First-principles data

Task: estimate the G0W0@r²SCAN result for CsRbCuAs [Pmn21, no. 31] (start: r²SCAN).
Answer: lowest direct QP gap from one-shot GW starting from r2SCAN 1.14 eV and energy difference between the lowest direct and fundamental quasiparticle gaps (G₀W₀, r²SCAN starting point) 0.00 eV